Calculated properties

Q: What does HSE give for orthorhombic Rb2MnSe2 [Ibam] (remark: not the ground state)?
A: The computed largest gap near EF is 2.541 eV, the computed occupied-unoccupied gap is 2.541 eV and the maximum site-projected spin moment is 4.526 Bohr magnetons.

Task: estimate the MS-B86bl result for tetragonal Hf2Nb2Zn [I4/mmm] (remark: doubtful: it includes the strain energy of another functional's geometry).
Answer: formation energy -0.11 eV atom⁻¹

Q: What does AM05 give for the neutral oxygen interstitial in rhombohedral RuNi3Si4 [R3] (periodic cell with 32 atoms)?
A: The D(E) averaged from about 0.4 eV below to about 0.4 eV above EF is 0.268 states/eV per atom.

Q: What does mBEEF give for the neutral strontium vacancy in tetragonal Sr2MnTe2F2 [P-4m2] (periodic cell with 28 atoms) (remark: doubtful)?
A: The M_tot per cell is 0.444 Bohr magnetons and the maximum site-projected spin moment is 4.328 Bohr magnetons.

Q: What does rev-vdW-DF2 give for a two-dimensional crystal of trigonal GaTeSiAs [P3m1] (1L)?
A: The cleavage energy Ecl is 0.27 J m-2.

Task: estimate the r²SCAN result for orthorhombic Fr4Pd2SbAs [Amm2].
Answer: mean separation ⟨d⟩ between antimony and its 2 closest neighbors 2.571 Å

Task: estimate the HSE result for silicon at the phosphorus position in orthorhombic Al8PAs6Sb [Pmm2] (1/4 substitution) (remark: doubtful).
Answer: substitution energy E_sub 2.63 eV

Task: estimate the r2SCAN+SOC result for tantalum at the hafnium position in tetragonal HfNbZn2 [P4/mmm] (1/8 substitution).
Answer: D(E) averaged from about 0.4 eV below to about 0.4 eV above EF 0.546 states/eV per atom

Q: What does r2SCAN+D3(BJ) give for monoclinic Cu2Te [C2/m]?
A: The lattice parameter along the a axis is 7.776 Å, the unit-cell parameter b is 3.892 Å and the c-axis lattice parameter is 7.393 Å.

Task: estimate the LDA result for rutile MoO2(101) surface (7.8 Å thick).
Answer: computed VBM–CBM gap 0.00 eV

Q: What does r2SCAN+D4 give for a neutral Hg vacancy (site 1 of 3) in CdHg3Zn4S8 [P3m1] (48-atom cell, from the pure elements) (remark: doubtful: it includes the strain energy of another functional's geometry)?
A: The defect formation energy is 2.40 eV.

Task: estimate the vdW-DF2 result for Au substituting for Cu in Ag2CuSnSe4 [I-4] (1 in 4).
Answer: D(E) averaged from about 0.4 eV below to about 0.4 eV above EF 0.534 states/eV per atom

Task: estimate the HSEsol result for Cd substituting for Mn in theta-MnN [I4/mmm] (1 in 16).
Answer: M_tot per cell 5.276 Bohr magnetons and maximum site-projected spin moment 3.743 Bohr magnetons

Q: What does r²SCAN give for rhombohedral LiBa2RuO6 [R-3m]?
A: The lattice parameter along the a axis is 5.706 Å and the c-axis lattice parameter is 28.02 Å.

Q: What does HISS+SOC give for orthorhombic HfTiC2(100) surface [Pmmn] (9.5 Å thick) (remark: doubtful: it includes the strain energy of another functional's geometry)?
A: The surface energy γ is 4.01 J m-2.

Task: estimate the r²SCAN result for cubic YScAuAg(110) surface [F-43m] (7.4 Å thick).
Answer: surface energy γ 1.14 J m-2